Simulation summary

Ta2O5 in Cmmm, No. 65 / DFT (PBE) / structural energy difference relative to the Pmm2 form: -43.19 meV atom⁻¹